First-principles data

Within DFT-HSE06, a Ru substitutional on Ta (site 2 of 2) in triclinic Bi4Ta2O11 (P-1) (on 1 of 4 sublattice sites) is found to have a length of lattice vector a of 6.572 Å, a unit cell dimension b of 7.623 Å, a c lattice constant of 9.966 Å, a doped-site bond distance d_avg, averaged over the 6 nearest neighbours of 1.945 Å and a per-atom volume change ΔV/V0 of -1.519 %.
Within DFT-r2SCAN, monoclinic CaGa4O7 (C2/c) is found to have a length of lattice vector a of 13.11 Å, a unit cell dimension b of 9.120 Å and a c lattice constant of 5.617 Å.
Within DFT-r2SCAN, orthorhombic ScAuO3 (Cmmm) is found to have a length of lattice vector a of 8.070 Å, a unit cell dimension b of 10.09 Å and a c lattice constant of 3.159 Å.
Within DFT-r2SCAN, monoclinic Ag7In3 (C2/m) is found to have a length of lattice vector a of 15.12 Å, a unit cell dimension b of 4.263 Å, a c lattice constant of 5.922 Å, a volumetric mass density of 9.784 g/cc, a mean nearest-neighbour distance of 2.913 Å and a lattice angle β of the conventional cell of 102.0 degrees.
A Sn substitutional on In (next to 3 As and 1 P) in monoclinic In4Ga3P3As4 (Cm) (on 1 of 12 sublattice sites) was studied in DFT-r2SCAN, where its length of lattice vector a equals 7.165 Å, its unit cell dimension b equals 4.145 Å, its c lattice constant equals 23.75 Å, its doped-site bond distance d_avg, averaged over the 4 nearest neighbours equals 2.596 Å and its per-atom volume change ΔV/V0 equals 0.873 %.
Within DFT-r2SCAN, monoclinic Ga3PAsSb (P2_1) is found to have a length of lattice vector a of 4.048 Å, a unit cell dimension b of 6.679 Å and a c lattice constant of 10.72 Å.
Within DFT-PBEsol, hexagonal NbNi17 (P-6m2) (two widely spaced dopants) is found to have a length of lattice vector a of 7.428 Å, a c lattice constant of 8.091 Å and a minimum distance between the two niobium atoms of 4.045 Å.
A Ga substitutional on B in monoclinic NiB (C2/c) (on 1 of 16 sublattice sites) was studied in DFT-r2SCAN, where its length of lattice vector a equals 4.203 Å, its unit cell dimension b equals 4.201 Å, its c lattice constant equals 7.752 Å, its doped-site bond distance d_avg, averaged over the 2 nearest neighbours equals 2.089 Å and its per-atom volume change ΔV/V0 equals 4.069 %.